Simulation summary

the first intermediate in the aqueous cleavage of the Si-N bond of Si(NHSiH3)(OH)2-NHSiH3 (a cluster model of silicon nitride) by HF2⁻, 3 further explicit waters, etchant at 1 mol/L, associative path; at this point: adduct | ωB97M-V/SMD//B3LYP-D4 | Si–N(leaving group) Wiberg bond index 0.75 | IAO charge on the central Si atom 1.81 e | IAO charge on the leaving N -1.18 e | Si-F WBO (newly formed bond) 0.41
fluorinated rutile GeO2(110), with 5.6 terminal F and 5.6 bridging F per nm², etch step *GeF + *O + HF(g) + HF(g) → *GeF-F + *O-H + HF(g) (HF splitting its H-F bond over GeF and O, with a second HF as the proton's relay), 1.07 nm² cell | r2SCAN+rVV10 (remark: not checked against measurements; other bonds change too; sensitive to the slab's thickness) | reaction energy from separated reactants to separated products 1.19 eV | E(adsorbed products) − E(separated reactants) 0.93 eV | desorption energy E_des of the volatile product 0.26 eV
β-Si3N4(0001) surface with 6.0 OH and 6.0 NH groups per nm², Ga atom (bonded to 3 C, and to O of the surface) of intact adsorbed GaEt3, coverage 0.67 per nm² | r2SCAN+rVV10 (remark: the surface is metastable, as it has a lower form) | shortest Ga-C bond distance 1.97 angstrom | d_max(Ga–C) 1.99 angstrom | adsorbate–substrate bond distance d(Ga–O) 2.28 angstrom | vertical distance above the highest heavy atom of the adsorbate-free surface 2.3 angstrom
wurtzite aluminum nitride, Ga–Zn defect pair (Ga(Al)–Zn(Al)), charge +1, spin 1, about Cs symmetry, nucleus: Al with 4 N at 1.87 to 1.91 Å, 1.91 Å from the atom with the most spin | DD-PBE0 on HSE06 geometries | ²⁷Al nuclear quadrupole coupling constant (NQCC) 4.43 MHz | spin-up minus spin-down electron count in the atom's Voronoi cell -0.002 electrons
the aqueous cleavage of the Si-N bond of Si(CH2SiH3)(OH)2-NHSiH3 (a cluster model of SiCN) by water (helped by NH3), 3 further explicit waters, etchant at 1 mol/L, associative path | ωB97M-V/SMD//B3LYP-D4 (remark: this method missed its lab check; ωB97M-V's Si-N barriers are far below those from measured etch rates) | ΔG‡ at 25 °C (maximum rise in G from the reactants or any prior minimum) 76.3 kJ/mol | per-bond log10 TST rate (rate in s⁻¹) for 1 M etchant at T = 25 °C -0.6 | dilute-limit log k at 25 °C (k = second-order Eyring rate constant per bond in M⁻¹ s⁻¹) -0.6
non-crystalline Ga-Zn oxide of metal composition Ga:Zn = 2:1, Ga atom (bonded to 4 O; 3.51 Å from the defect) at an O vacancy (charge +2; the missing O was bonded to 2 Ga and 1 Zn; nearest metals Zn at 1.9 Å, Ga at 1.9 Å, Ga at 3.0 Å, Zn at 3.3 Å and Ga at 3.5 Å) | HSE06 on r2SCAN geometries (remark: such values missed their lab check; a learned potential made the glass; the sign means little, as η is near 1) | nuclear quadrupole coupling constant C_Q of ⁷¹Ga 17.4 MHz
gaseous WSCl4, name: tetrachlorosulfidotungsten | G0W0@ωB97X-D3(BJ)//ωB97X-D3(BJ) (remark: not checked against measurements) | E_B of occupied level 1 (numbered from the HOMO, degenerate levels grouped) 10.9 eV | E_B of occupied level 2 (numbered from the HOMO, degenerate levels grouped) 11.0 eV | E_B of occupied level 3 (numbered from the HOMO, degenerate levels grouped) 11.7 eV | E_B of occupied level 4 (numbered from the HOMO, degenerate levels grouped) 12.7 eV | E_B of occupied level 5 (numbered from the HOMO, degenerate levels grouped) 13.0 eV | E_B of occupied level 6 (numbered from the HOMO, degenerate levels grouped) 13.5 eV
non-crystalline In-Ga oxide of metal composition In:Ga = 1:1, In atom (neighbours O at 2.07, 2.12, 2.16, 2.33 and 2.40 Å; H at 1.81 Å; nearest metal Ga at 3.01 Å; 1.81 Å from the defect) at an O vacancy holding one H (charge -1; as H on metal; the missing O was bonded to 2 In and 1 Ga; nearest metals Ga at 1.5 Å, In at 1.8 Å, In at 2.3 Å, Ga at 3.0 Å and Ga at 3.3 Å) | r2SCAN meta-GGA (remark: such values missed their lab check, which had only other elements; a learned potential made the glass; it may ionize in a larger cell; metals trap two of the electrons, and in HSE06 such forms are almost never as stable as charge +1; the sign means little, as η is near 1) | C_Q(¹¹⁵In) -191 MHz | quadrupole asymmetry parameter η 0.92
gaseous Sb(SiMe3)Cl2, name: dichloro(trimethylsilyl)antimony | binary-encounter-Bethe (BEB) theory on Hartree-Fock orbitals with an ωB97M-V threshold (remark: not checked against measurements) | electron energy at the ionization cross section maximum 67 eV
gas-phase electron-impact process NbF5·THF + e⁻ → NbF4·THF + F⁺ + 2 e⁻, thf: tetrahydrofuran | ωB97M-V//ωB97X-D3(BJ) (remark: not checked against measurements) | E_th (thermochemical, 0 K) 22.80 eV
H2* → 2 H* on ethylbenzene-precovered Mo(110) (2.3 PhEt nm⁻²), 1.75 nm² cell, PhEt: ethylbenzene | harmonic transition-state theory on r2SCAN+rVV10//rev-vdW-DF2 (remark: the same calculation in rev-vdW-DF2 missed its lab check on clean surfaces' barriers; any barrier to entering the layer is left out) | log10 of the reactive sticking probability at 300 °C, assuming no blocking by the layer 0.0
interstitial boron at the commensurate interface between Ti(0001) and silicon-terminated CoSi2(111), most stable interstitial site, one solute atom per 0.86 nm², matched at 7:12 surface cells, rotated by 10.9°, Ti strained by -2.2% and -2.2% | r2SCAN meta-GGA (remark: not checked against measurements; an idealized interface, with no sites tried inside the Ti; the partner has distorted; it's nearly two separate defects in one place; the host has moments that may be an artifact; the interface was relaxed in a higher electronic state) | segregation energy from its most stable form, which pushes one Co off its site into an interstice, in bulk CoSi2 (negative if bound) -1.89 eV